Within GGA-PBEsol, PtPd3Au2 (P4/mmm) is found to have a lowest ω_opt(Γ) (< 0 if imaginary) of 57.89 cm⁻¹.